Li6BeO4 (P63mc, #186) by r²SCAN, Reuss's bound at 300 K => bulk modulus (Reuss bound) at 300 K calculated with r²SCAN 88.0 GPa
Zr5ReOs4 (R-3m, #166) by r²SCAN, Reuss's bound at 300 K => bulk modulus (Reuss bound) at 300 K calculated with r²SCAN 211.9 GPa